When Al₅IrOs₃Si in P4mm, No. 99 is calculated with DFT (r2SCAN), the density ρ is 11.38 g/cm3, the cohesive energy of the solid is 6.08 eV atom⁻¹ and the density of states at the Fermi level is 0.184 per eV per atom. We ran DFT (PBEsol) on ScNbN2 in P63/mmc and found that its density ρ is 6.51 g/cm3 and its density of states at the Fermi level is 0.00 per eV per atom. When Nb₂Nd₄Na₂K₂O₁₃ in C2/c, No. 15 is calculated with DFT (r2SCAN), the density ρ is 5.13 g/cm3 and the decomposition energy (negative if stable) is -8 meV per atom. When AlGaGeO₅ in P1̄, No. 2 is calculated with r2SCAN+rVV10, the density ρ is 5.17 g/cm3 and the cohesive energy of the solid is 5.56 eV atom⁻¹. We ran DFT (r2SCAN) on Ta₂HfSc₆NaC₆F₆ in C2/m, No. 12 and found that its density ρ is 5.81 g/cm3, its decomposition energy (negative if stable) is -38 meV per atom, its cohesive energy of the solid is 6.62 eV atom⁻¹ and its density of states at the Fermi level is 0.13 per eV per atom. We ran DFT (r2SCAN) on FeCo2Pd3 in P4/mmm and found that its density ρ is 10.35 g/cm3, its decomposition energy (negative if stable) is 46 meV per atom, its cohesive energy of the solid is 4.47 eV atom⁻¹ and its density of states at the Fermi level is 0.88 per eV per atom. When Sr23ThPoTe7O48 in P-1 is calculated with r2SCANh, the density ρ is 5.70 g/cm3 and the decomposition energy (negative if stable) is 32 meV per atom. We ran rev-vdW-DF2 on TlSbO3 in R-3 and found that its density ρ is 6.87 g/cm3 and its decomposition energy (negative if stable) is -87 meV per atom. When PdLaGe in I4₁md, No. 109 is calculated with DFT (r2SCAN), the density ρ is 7.60 g/cm3, the decomposition energy (negative if stable) is 7 meV per atom, the cohesive energy of the solid is 4.98 eV atom⁻¹ and the density of states at the Fermi level is 0.55 per eV per atom. When Al₇AuF₂₄ in P1̄, No. 2 (no spin) is calculated with r2SCAN0, the density ρ is 4.03 g/cm3. When RuSrO₄ in I4₁/amd, No. 141 is calculated with DFT (r2SCAN), the density ρ is 4.21 g/cm3, the decomposition energy (negative if stable) is 28 meV per atom and the cohesive energy of the solid is 5.02 eV atom⁻¹. When Be₂Ni₃ in I4/mmm, No. 139 is calculated with DFT (r2SCAN), the density ρ is 7.13 g/cm3, the decomposition energy (negative if stable) is 10 meV per atom, the cohesive energy of the solid is 4.67 eV atom⁻¹ and the density of states at the Fermi level is 0.51 per eV per atom. We ran DFT (r2SCAN) on La2MgSi2 in Immm and found that its density ρ is 4.71 g/cm3, its decomposition energy (negative if stable) is 90 meV per atom, its cohesive energy of the solid is 4.42 eV atom⁻¹ and its density of states at the Fermi level is 0.44 per eV per atom. When Ga₁₀Ni₁₇Ba₃ in R3̄m, No. 166 is calculated with DFT (r2SCAN), the density ρ is 7.55 g/cm3, the decomposition energy (negative if stable) is 67 meV per atom, the cohesive energy of the solid is 4.07 eV atom⁻¹ and the density of states at the Fermi level is 0.49 per eV per atom. We ran r2SCAN+rVV10 on Pt₂Li in P3̄m1, No. 164 and found that its density ρ is 15.48 g/cm3, its cohesive energy of the solid is 4.98 eV atom⁻¹ and its density of states at the Fermi level is 0.448 per eV per atom. When Pt6Al3Ge2Si in P21 is calculated with DFT (r2SCAN), the density ρ is 12.49 g/cm3, the decomposition energy (negative if stable) is 30 meV per atom, the cohesive energy of the solid is 5.58 eV atom⁻¹ and the density of states at the Fermi level is 0.23 per eV per atom. When ReBr₃ in R3̄m, No. 166 is calculated with r2SCAN+rVV10, the density ρ is 5.93 g/cm3, the decomposition energy (negative if stable) is -70 meV per atom and the cohesive energy of the solid is 3.55 eV atom⁻¹. When ReBr3 (monoclinic) is measured, the density is 6.1 g/cm³ (298 K). When ReBr3 (phase not stated) is measured, the cohesive energy is 3.33 eV per atom (heats of formation). We ran r2SCAN+rVV10 on H₁₂O₃Cd₃Cl₄I₆F₂ in Cm, No. 8 and found that its density ρ is 3.80 g/cm3 and its cohesive energy of the solid is 2.81 eV atom⁻¹. We ran DFT (r2SCAN) on Cr₆Lu₃LaO₂₄ in C2, No. 5 and found that its density ρ is 4.76 g/cm3, its decomposition energy (negative if stable) is 19 meV per atom and its cohesive energy of the solid is 5.56 eV atom⁻¹. When Th4Fe4AlSi3 in P4mm is calculated with DFT (r2SCAN), the density ρ is 8.94 g/cm3, the decomposition energy (negative if stable) is 57 meV per atom, the cohesive energy of the solid is 5.42 eV atom⁻¹ and the density of states at the Fermi level is 0.18 per eV per atom. We ran r2SCAN+rVV10 on ZnHgMg₂Se₄ in I4̄2m, No. 121 and found that its density ρ is 5.09 g/cm3, its decomposition energy (negative if stable) is 29 meV per atom and its cohesive energy of the solid is 3.09 eV atom⁻¹. When Ti2CN in I41/amd is calculated with DFT (r2SCAN), the density ρ is 5.16 g/cm3, the decomposition energy (negative if stable) is -7 meV per atom, the cohesive energy of the solid is 6.95 eV atom⁻¹ and the density of states at the Fermi level is 0.31 per eV per atom. We ran r2SCAN+rVV10 on Be2TeSe in Pna21 and found that its density ρ is 4.75 g/cm3, its decomposition energy (negative if stable) is 32 meV per atom and its cohesive energy of the solid is 3.92 eV atom⁻¹. We ran r2SCAN+D4 on LiB₂₈N₂₈ in P1̄, No. 2 and found that its density ρ is 2.34 g/cm3 and its decomposition energy (negative if stable) is 26 meV per atom. We ran DFT (r2SCAN) on Ca4Y2GeSe5 in C2/m and found that its density ρ is 4.29 g/cm3, its decomposition energy (negative if stable) is 88 meV per atom and its cohesive energy of the solid is 4.77 eV atom⁻¹. We ran DFT (r2SCAN) on Sn₂Mg₅ in Ibam, No. 72 and found that its density ρ is 3.69 g/cm3, its decomposition energy (negative if stable) is 85 meV per atom, its cohesive energy of the solid is 2.29 eV atom⁻¹ and its density of states at the Fermi level is 0.36 per eV per atom. When SnCa₂ in P4/n, No. 85 is calculated with r2SCAN+rVV10, the density ρ is 3.22 g/cm3, the decomposition energy (negative if stable) is 68 meV per atom and the cohesive energy of the solid is 3.34 eV atom⁻¹. When SnCa2 (Pnma) is measured, the density is 3.47 g/cm³ (single crystal, 273 K). When BeCO₃ in I4₁/acd, No. 142 is calculated with r2SCAN+rVV10, the density ρ is 2.25 g/cm3, the decomposition energy (negative if stable) is 11 meV per atom and the cohesive energy of the solid is 6.08 eV atom⁻¹. We ran r2SCAN+rVV10 on MgCu₂SiTe₄ in Pmn2₁, No. 31 and found that its density ρ is 5.48 g/cm3, its decomposition energy (negative if stable) is 83 meV per atom and its cohesive energy of the solid is 3.37 eV atom⁻¹. When Zr5Hg4C4 in P-3m1 is calculated with DFT (r2SCAN), the density ρ is 9.72 g/cm3, the decomposition energy (negative if stable) is 15 meV per atom, the cohesive energy of the solid is 5.35 eV atom⁻¹ and the density of states at the Fermi level is 0.36 per eV per atom. We ran DFT (r2SCAN) on Ca2Ge in Fm-3m and found that its density ρ is 2.75 g/cm3, its decomposition energy (negative if stable) is -75 meV per atom and its cohesive energy of the solid is 3.41 eV atom⁻¹. We ran r2SCAN+rVV10 on PbS in Cmcm, No. 63 and found that its density ρ is 7.70 g/cm3, its decomposition energy (negative if stable) is 19 meV per atom and its cohesive energy of the solid is 3.74 eV atom⁻¹. In the lab, PbS (Fm-3m) shows a cohesive energy of 570 kJ/mol (heats of formation). In the lab, PbS (cubic, Fm-3m) shows a density of 7.61 g/cm³.